Computed values

With DD-r²SCAN, we obtain for Al on Ga's site next to interstitial F in wurtzite GaN (P63mc) (in its lowest form at each charge) (remark: not checked against measurements) a lowest principal value of the elastic dipole tensor for q = -1, E<sub>F</sub> = E<sub>VBM</sub> (positive = expansive) of 5.7 eV, a P<sub>2</sub> (principal elastic dipole components ordered P<sub>1</sub> ≤ P<sub>2</sub> ≤ P<sub>3</sub>, positive = expansive), q = -1, E<sub>F</sub> = E<sub>VBM</sub> of 7.6 eV and a P<sub>1</sub> in the -1 charge state for E<sub>F</sub> = E<sub>v</sub> (elastic dipole principal values ordered P<sub>1</sub> ≥ P<sub>2</sub> ≥ P<sub>3</sub>, positive for dilatation of the crystal) of 10.7 eV. Calculations on Si<sub>i</sub> in polar orthorhombic HfO<sub>2</sub> (No. 29) (in the lowest-lying minimum on its diffusion path) with HSE (remark: a rival form or path lies close; not checked against measurements) yield a lowest principal value of the force dipole tensor at defect charge q = 0 (positive when it dilates the crystal) of 5.3 eV, a P<sub>2</sub> (q = 0), elastic dipole tensor eigenvalue with P<sub>1</sub> ≤ P<sub>2</sub> ≤ P<sub>3</sub> (positive for expansion) of 20.4 eV and a highest principal component of the elastic dipole tensor, P<sub>max</sub> (charge state 0, positive for expansion of the host) of 28.4 eV. With r²SCAN, we obtain for the V<sub>Si</sub>–Ge<sub>Si</sub> complex in Si-I (most stable geometry for each charge state) (remark: the spin is unsure) a lowest principal value of the force dipole tensor at defect charge q = 0 (positive when it dilates the crystal) of -17.1 eV, a P<sub>2</sub> (q = 0), elastic dipole tensor eigenvalue with P<sub>1</sub> ≤ P<sub>2</sub> ≤ P<sub>3</sub> (positive for expansion) of -16.9 eV and a highest principal component of the elastic dipole tensor, P<sub>max</sub> (charge state 0, positive for expansion of the host) of 1.8 eV. Calculations on Ru<sub>Si</sub> in 4H-SiC (most stable geometry for each charge state) with DD-r²SCAN (remark: not checked against measurements) yield a lowest principal value of the elastic dipole tensor for q = +1, E<sub>F</sub> = E<sub>VBM</sub> (positive = expansive) of 3.6 eV, a P<sub>2</sub> (principal elastic dipole components ordered P<sub>1</sub> ≤ P<sub>2</sub> ≤ P<sub>3</sub>, positive = expansive), q = +1, E<sub>F</sub> = E<sub>VBM</sub> of 7.3 eV and a P<sub>1</sub> in the +1 charge state for E<sub>F</sub> = E<sub>v</sub> (elastic dipole principal values ordered P<sub>1</sub> ≥ P<sub>2</sub> ≥ P<sub>3</sub>, positive for dilatation of the crystal) of 8.7 eV.